crystal  case  theory  remark  relative energy with respect to the ferroelectric Pca2_1 phase [meV per formula unit]
antipolar orthorhombic (Pbca) ZrO2 with Y on 12.5% of the cation sites and compensating vacancies on 3.12% of the O sites, with the dopants filling adjacent cation planes in turn, normal to the polar phase's c axis  stress-free, Zr28Y4O62 cell  DFT (r2SCAN)  not checked against measurements; the polar phase is strongly distorted  -1.4
P21/c monoclinic HfO2 with 3.12% La and 3.12% Gd cation-site substitution and 1.56% compensating O-site vacancies  fully relaxed, single Hf30LaGdO63 SQS  r²SCAN+rVV10  not checked against measurements  -23.0
monoclinic (P21/c) ZrO2 with La on 12.5% of the cation sites and compensating vacancies on 3.12% of the O sites, with the dopants filling adjacent cation planes in turn, normal to the polar phase's a axis  variable-cell relaxation to zero stress, Zr28La4O62 supercell  HSE06 on r²SCAN+rVV10 geometries  not checked against measurements; a more distorted form of the stress-free polar phase is lower  -41.1
Sc-doped antipolar orthorhombic Pbca ZrO2 with 6.25% Sc on the cation sites and 1.56% charge-compensating O vacancies on the O sites  fully relaxed, single Zr30Sc2O63 SQS  r²SCAN+rVV10  not checked against measurements  -10.1